Computed values

Task: estimate the PBEsol result for the ledge along [010] on the (100) surface terminated by the Al layer of NiAl (nickel monoaluminide) [Pm3̄m, no. 221] (unreconstructed, one layer high, from the vicinal (401) surface with terraces 11.4 Å wide, second lowest-energy edge termination in PBEsol at midway chemical potentials, whose least coordinated atom is Al with 6 neighbours, with 0.5 more Al atoms per period than the crystal and its terraces would have, for the Ni atom with 12 neighbours within 2.98 Å).
Answer: outward relaxation perpendicular to the vicinal surface relative to the bulk-terminated position 0.12 angstrom, average relative bond-length change Δd/d_bulk 1.9 % and centre of gravity of the occupied d states referenced to the Fermi energy -2.23 eV